- reaction TiCpN* → Ti(Cp)* + N* on N/Ti-terminated TiN(100): optB88-vdW//rev-vdW-DF2 (remark: the same calculation in rev-vdW-DF2 missed its lab check) activation barrier relative to the adsorbed reactant 3.01 eV